Calculated properties

- dimerized Si(100) (2×1) with a single F chemisorbed on every dimer atom, one impact of a neutral 50 eV Ar atom, incident at 55° from the normal, on a line that passes 1.84 Å from F 1.5 Å above the top and 1.23 Å from F 1.5 Å above the top, slab at 0 K: r²SCAN molecular dynamics (remark: one trajectory, not a mean) kinetic energy of the retained atoms at the end of the 535 fs run 9.57 eV, increase in potential energy at the end of the 535 fs run 18.26 eV, total energy absorbed by the damping that represents the bulk at the final time of 535 fs 17.77 eV